Simulation summary

Formula	Symmetry	System	Theory	Remark	Result	observed
HfTi2N3	C2/m	-0.5% biaxial strain in the (010) plane	DFT (PBEsol)	-	electronic DOS in a window of about ±0.4 eV centered on the Fermi energy 0.381 states/eV per atom; energy difference ΔE with respect to the unstrained lattice 1.122 meV per atom; half-trace of the in-plane stress tensor (compression negative) -3.469 GPa	-
Zr6CAs	R-3	-	hybrid DFT (HSE06)	-	electronic DOS in a window of about ±0.2 eV centered on the Fermi energy 0.304 states/eV per atom; VRH shear modulus G 40.39 GPa; modulus of elasticity (Hill average) 108.4 GPa; c11 181.1 GPa; c12 83.53 GPa; c13 75.29 GPa	-
phase III Na2SO4	-	-	DFT-LDA	doubtful: it includes the strain energy of another functional's geometry	E_f -2.1 eV per atom	formation enthalpy = -330.9 kcal/mol, or -2.0499 eV/atom (III, 298 K)
CrVZrN3	P3m1	-	OFR2	doubtful: it includes the strain energy of another functional's geometry	E_f -1.2 eV per atom	-
Zn3STe2	P3m1	+1% uniaxial strain along [1-100]	DFT (r2SCAN)	-	hole effective mass (harmonic mean over directions) 0.320 m0	-
SiCl4	I-43m	on the lattice of SiBr4	HSE06+D3	-	average nearest-neighbor distance ⟨dNN⟩ 2.018 Å; average distance from the Cl site to the atoms in its nearest-neighbour shell 2.018 Å	-
LiLaO2	P4/nmm	on the lattice of LiYO2	PET-OMat-S (machine-learned potential)	-	c11 242.5 GPa; c12 136.6 GPa; c13 116.2 GPa; c33 259.8 GPa; c44 -44.09 GPa	-
AuScSe2	P3m1	on the lattice of AgScSe2	DFT (r2SCAN)	-	effective mass of electrons 0.20 m0	-
ScNiNSe	P4/mmm	-	DFT (r2SCAN)	-	average volume per atom 14 Å³ per atom	-
VReSe2Te2	P-6m2	-	DFT (PBEsol)	-	electronic DOS in a window of about ±0.2 eV centered on the Fermi energy 0.586 states/eV per atom; spin polarization P close to the Fermi level -26.68 %; maximum site-projected spin moment 1.053 μ_B	-
TiSn3SSe7	P3m1	-	rVV10	without LO-TO splitting	highest optical phonon frequency at Γ 294 1/cm	-
Mn8Co10NiPd	I4/mmm	at 5 GPa	DFT (PBEsol)	-	net magnetization 1.7 μ_B/atom	-
BaTiSn2O6	P4mm	-	r2SCANh	-	calculated energy band gap 2.3 eV	-
Hf4TaS9Te	P3m1	-	rev-vdW-DF2	-	D_calc 6.580 g/cm³; average nearest-neighbor distance ⟨dNN⟩ 2.551 Å; unit-cell edge length a 3.584 Å; lattice parameter c 29.74 Å; average distance from the Ta site to its 6 nearest neighbors 2.520 Å	-
Ge5C7	Cm	-3.6% biaxial strain in the (001) plane, other dimensions held	DFT (PBEsol)	doubtful	energy difference ΔE with respect to the unstrained lattice 42.99 meV per atom	-
SnGeSe2	R-3m	+2% uniaxial strain along [11-20]	DFT (r2SCAN)	-	energy difference ΔE with respect to the unstrained lattice 2.171 meV per atom; uniaxial stress (tension positive) 1.472 GPa	-